Calculated properties

* SrZn2 (P63/mmc), Al substituting for Zn (6-fold site), 1 in 24: DFT-r2SCAN lattice constant a 5.884 Å, lattice constant c 8.920 Å, mean distance from the doped site to its 6 nearest neighbours 2.748 Å, change in volume per atom 0.224 %
* double perovskite La2ZnPtO6: MACE-MPA-0+D3(BJ) (machine-learned potential) volume 12.8 Å³ per atom
* Al3Ga3PAs5 (#146): GFN1-xTB (tight binding) bulk modulus 63 GPa
* (0 0 1)-oriented La2Pd2Au3 surface (#12), film thickness 13.4 Å: DFT-HSE06 (remark: doubtful: it includes the strain energy of another functional's geometry) surface energy 1.11 J/m²
* Sr2CuCrO3S (P4/nmm), Ni substituting for Cu, 25% Ni: r2SCAN+rVV10 net spin moment of the cell 13 μB, largest spin moment on one atom 2.433 μB
* TiNi3Si4 (#6), V(Ti)^× center, supercell of 32 atoms: DFT-PBEsol density of states within about 0.4 eV of the Fermi level 0.533 states/eV per atom
* Zr6AlC4 (P21/m): DFT-HSE06 density of states within about 0.4 eV of the Fermi level 0.282 states/eV per atom
* (0 1 0)-oriented TlNi3O6 surface (#12), film thickness 16.9 Å: BEEF-vdW net magnetic moment 0.10 μB per atom
* MnAl (P4/mmm), (101) surface, 12.8 Å film: rVV10 net magnetic moment 1.15 μB per atom
* (0 0 1)-oriented orthorhombic perovskite CaCrO3 surface, film thickness 10.5 Å: DFT-r2SCAN (remark: not the ground state) mean distance to the nearest neighbour 1.929 Å, distance between the film's outermost nuclei 9.855 Å, shortest distance between two atoms 1.688 Å
* (0 1 0)-oriented marcasite-type platinum dibismuthide surface, film thickness 10.2 Å: DFT-HSE06 (remark: doubtful: it includes the strain energy of another functional's geometry) surface energy 0.67 J/m²
* GdCuGa3 (#107): PBEsol+U density of states within about 0.2 eV of the Fermi level 0.240 states/eV per atom, spin polarisation near the Fermi level -12.01 %, largest spin moment on one atom 6.926 μB